First-principles data

crystal, symmetry, method, shear modulus (Hill average) [GPa], Young's modulus (Hill average) [GPa], elastic constant C11 [GPa], elastic constant C12 [GPa], elastic constant C13 [GPa], elastic constant C33 [GPa]
InGa₂P₂As, "I4̄m2, tetragonal", PET-OMat-S (machine-learned potential), 36.58, 92.28, 120.9, 25.03, 47.29, 98.44